Simulation summary

| formula | space group | functional | result |
|---|---|---|---|
| NiRhPd14 | Amm2 | r2SCAN with spin–orbit coupling | magnetic anisotropy constant 0.59 MJ/m³; magnetic anisotropy energy 0.44 meV per magnetic atom; magnetic anisotropy field 3.7 T; magnetic hardness parameter 2.15; bound on the energy product 32 kJ/m³; spin magnetisation 0.40 T |
| CaInTe₂ | #123 | r2SCAN+rVV10 | volume 31.1 Å³/atom |